First-principles data

According to HSE06 on r2SCAN geometries, an O atom (bonded to 1 In, 1 Ga and 1 Zn at 1.83 to 2.08 Å) in amorphous phase of InGaZnO₄ (3 K/ps quench) (defect-free quenched configuration #2) (remark: such values missed their lab check; a learned potential made the glass) has a quadrupole coupling C_Q of ¹⁷O of 4.72 MHz.